DFT results

[rev-vdW-DF2] adsorbed Ti(NH3) on N/Ti-terminated TiN(100): shortest adsorbate-to-substrate Ti–N bond distance = 2.02 Å, shortest bond from adsorbate Ti to surface Ti = 2.46 Å, intramolecular Ti–N bond length of the adsorbed species = 2.25 Å, length of the longest N-H bond within the adsorbed species = 1.03 Å
[PBE0-D3(BJ)//ωB97X-D3(BJ)] gas-phase dissociative ionization e⁻ + Ir(EtCp)(CO)2 → Ir(EtCp)(CO) + CO⁺ + 2 e⁻ (remark: not checked against measurements; a ground state's spin is unsure): 0 K thermochemical threshold energy = 17.07 eV
[r²SCAN] non-crystalline In–Ga–Zn oxide with [In]:[Ga]:[Zn] = 1:3:2, O atom (bonded to 1 In and 2 Ga; 3.21 Å from the defect) at an O vacancy (charge 0; the missing O was bonded to 1 In and 2 Ga; nearest metals Ga at 1.5 Å, Ga at 1.6 Å, In at 2.7 Å, Zn at 3.3 Å and In at 3.5 Å) (remark: such values missed their lab check; a learned potential made the glass): ¹⁷O NMR quadrupolar coupling parameter C_Q = 5.94 MHz, ηQ = 0.18
[scalar-relativistic r2SCAN] two-atom system of uncharged Cd and Lu in free space, different orbitals for different spins, lowest state found: net unpaired electron count at an internuclear distance of 0.4 Å = 3, net unpaired electron count at an internuclear distance of 0.45 Å = 5, net unpaired electron count at an internuclear distance of 0.5 Å = 5, net unpaired electron count at an internuclear distance of 0.6 Å = 5, net unpaired electron count at an internuclear distance of 0.7 Å = 3, net unpaired electron count at an internuclear distance of 0.8 Å = 3
[HSE] magnesium oxide (space group Fm-3m, no. 225), (Na_Mg–V_O) defect complex, lowest-energy structure taken separately for each charge (remark: not checked against measurements): (1+/0) CTL above the VBM = 3.14 eV, pressure dependence of the (+1/0) level above EV, d(ET − EV)/dP = -12 meV/GPa, d[EC − ε(+1/0)]/dP = 77 meV/GPa
[HSE] an O vacancy near the interface of SiO2 on Si0.75Ge0.25(110) strained to Si, 0.6 Å into the amorphous SiO2 from interface 2, at a site bonded to 2 Si, Fermi level at the VBM of Si0.75Ge0.25, against O2 molecules (remark: one site in one model; not converged with the cell's size; not checked against measurements): E^f (q = +2) = 7.42 eV
[RPBE//r2SCAN+rVV10] (100) face of ZnCl2 in the δ phase, reaction Zn(OCH3)2* → Zn vacancy + Zn(OCH3)2(g) at a top Zn atom (originally bonded to 4 Cl), A = 1.82 nm² per surface cell (remark: not checked against measurements): etch product desorption energy = 1.77 eV
[RPBE ΔSCF on r2SCAN+rVV10 geometries] adsorbate-free CoSi2(111) cut to expose an intact Si-Co-Si sandwich layer, Cl atom (in Cl2In; bonded to In, and to Si of the surface) of reacted InCl3 (split into Cl2In (on Co and Si) and Cl (on Co and Si)), surface coverage 0.91 nm⁻² (remark: its lab check passed, but had no case like this; other products may be lower): Cl 2p3/2 core-level binding energy (CLBE, Fermi-level reference, aligned to one measured peak) = 198.63 eV
[rev-vdW-DF2] 3-atom Ag cluster on the bare m-HfO2(-111) surface, prior to any reaction with the substrate (remark: the same calculation in r2SCAN+rVV10 missed its lab check): energy of the heaped or upright form less the flat-lying form = 0.13 eV
[r2SCAN + T-matrix and Boltzmann transport] zinc-blende indium phosphide, Sb_In center, q = +2, without phonon-carrier scattering (remark: this method missed its lab check on dopants that give free carriers; the defect's scattering is probably a little low): κL at room temperature with 1 × 10¹⁷ defects/cm³ = 64.2 W/m-K, lattice thermal conductivity (LTC) with 1 × 10^18 defects/cm^3 at room temperature = 63.7 W/m-K, phonon contribution to the thermal conductivity at room temperature with 1 × 10¹⁹ defects per cm³ = 59.3 W/m-K, lattice thermal conductivity (LTC) with 1 × 10^20 defects/cm^3 at room temperature = 40.5 W/m-K, lattice part of the thermal conductivity at room temperature with 1 × 10²¹ defects per cm³ = 19.4 W/m-K
[RPBE//rev-vdW-DF2] epsilon-ZrH2 (space group I4/mmm) (remark: not checked against measurements): Gf at 200 °C vs. solid Zr and H2 gas at 1 bar (harmonic) = -0.227 eV atom⁻¹, Gf at 300 °C vs. solid Zr and H2 gas at 1 bar (harmonic) = -0.177 eV atom⁻¹, Gf at 400 °C vs. solid Zr and H2 gas at 1 bar (harmonic) = -0.127 eV atom⁻¹
[rev-vdW-DF2] *CHC → *C2 + *H on t-WSi2(112) (tetragonal phase, Si-terminated) (remark: this method missed its lab check; a much lower path may exist): forward activation barrier from the adsorbed reactant = 1.86 eV
[LC-ωPBE-D3(BJ)/SMD//B3LYP-D4 with no outer waters] aqueous conversion of [CeF2(OH)(H2O)2] (distorted trigonal bipyramidal, doublet) to [CeF2(OH)(H2O)] (tetrahedral, doublet), water gained or lost referenced to the liquid (remark: not checked against measurements): standard Gibbs free energy change at 25 °C = 0.3 kJ mol⁻¹
[a collision-limit estimate on PBE0-D3(BJ)] gas-phase reaction W(NtBu)2(NH2)2 → W(NtBu)2(NH2) + NH2 (remark: not checked against measurements): maximum possible log10 k∞ at 200 °C, k∞ in s⁻¹ = -24.6, maximum possible log10 k∞ at 300 °C, k∞ in s⁻¹ = -17.1, maximum possible log10 k∞ at 400 °C, k∞ in s⁻¹ = -11.8
[r2SCAN+rVV10] Br2/Si(100)-(2×1) with OH and H on opposite ends of each dimer and every OH on the same side of the row, coverage 0.85 per nm², reacted: split into 2 × Br (on Si), 1 Br-Br bond opened (remark: not checked against measurements; other products may be lower): energy change on reactive adsorption of the gas-phase molecule (negative if exothermic) = -2.89 eV
[rev-vdW-DF2//r2SCAN+rVV10] α-quartz SiO2(0001) with 9.7 geminal silanols per nm², after replacing 9.7 OH per nm² by F, removal of one surface atom as SiF4(g), 1.44 nm² cell (remark: not checked against measurements; an upper bound): ΔE_removal at the most favorable site found, with any ligands drawn from the surface = 5.58 eV
[r2SCAN+rVV10] one Li atom on free-standing pristine monolayer GaS (remark: this method missed its lab check): depth of the deepest binding site below the free-atom energy (positive if bound) = 1.19 eV, ETS − E_free atom for penetration through the sheet = -0.03 eV, E_f at the lowest-energy site (μ_Li = bulk Li) = 0.43 eV, energy of the penetration transition state referenced to bulk Li = 1.58 eV
[B3LYP-D4/C-PCM with no outer waters] water-solvated [CrF(OH)2(H2O)3] complex, oct., spin mult. 4: bond distance between Cr and F = 1.908 Å, shortest distance from Cr to a coordinated hydroxide oxygen = 1.898 Å, maximum Cr–OH bond distance = 1.916 Å, shortest Cr–O(water) distance = 2.075 Å, length of the longest chromium–water bond = 2.130 Å
[r2SCAN+rVV10] borophosphosilicate glass with three B and two P to 14 Si (modelled as Si28B6P4O75), reaction P=O + H2O → P(OH)-OH of one molecule with one P=O bond, at one 1.45 Å bond picked as typical, with the attacked P bonded to O at 1.45, O at 1.57, O at 1.57 and O at 1.58 Å, and the double bond's O to P at 1.45 Å, the 1st of 2 such, in the product (remark: the glass is a bond-switching model): distance from the attacked P to the double bond's O = 1.62 Å, P–O distance (attacked atom to the molecule's O) = 1.63 Å, O(molecule)–H(transferred) distance = 2.00 Å, distance from the double bond's O to the transferred H = 0.97 Å
[r2SCAN+rVV10//rev-vdW-DF2] Mo(CH2CHCH2)Cp(CO)2 adsorbed on Mo(111) (remark: the same calculation in rev-vdW-DF2 missed its lab check; some starts fell apart, so it may be short-lived): adsorption energy, with more negative values meaning stronger binding = -4.52 eV, formation energy ΔEf with respect to solid molybdenum and gaseous CH4, H2O and H2 = 9.58 eV
[r2SCAN + T-matrix and Boltzmann transport] α-alumina (space group R-3c, no. 167), Nb_Al center, +2 charge state, 1 × 10²⁰ defects per cm³, excluding phonon scattering by free carriers (remark: this method missed its lab check on dopants that give free carriers; the defect's scattering is probably a little low; may not be converged in the phonon mesh): 300 K lattice thermal conductivity k⊥c = 27.9 W/m-K, c-axis lattice thermal conductivity κL at room temperature = 28.5 W/m-K
[GGA-PBEsol] titanium monosilicide (space group Pnma, no. 62), Si randomly substituted for Ti, 3.1 defects per 100 lattice sites, i.e. 6% of the Ti sublattice: typical Ti–Ti nearest-neighbor distance = 3.16 Å, typical shortest Ti–Si distance for each Ti atom = 2.54 Å, typical Si–Si nearest-neighbor distance = 2.39 Å
[r2SCAN ΔSCF on r2SCAN+rVV10 geometries] bare Ru(0001), C atom (in C6H18N3Si; bonded to 3 H and N; C-N 1.48 Å; one of 5 alike) of reacted SiH(NMe2)3 (split into C6H18N3Si (on Ru) and H (on Ru)), coverage 0.99 per nm² (remark: its lab check passed, but had no case like this; other products may be lower): C 1s core-level binding energy (CLBE, Fermi-level reference, aligned to one measured peak) = 285.42 eV
[rev-vdW-DF2] SiFCH3 adsorbed on the (110) facet of Mo3Si with Si as the terminating layer (remark: this method missed its lab check): formation energy (gas-phase reference states: CH4, SiH4, HF, H2) = -1.67 eV